Compound; Symmetry; Case; Theory; Result
Cd3Sn2SSe4; R3m; on the lattice of Cd3Zn2SSe4; DFT (r2SCAN); calculated energy band gap 0.15 eV
LaVO4; I41/a; -; AM05; ΔHf -3.15 eV/atom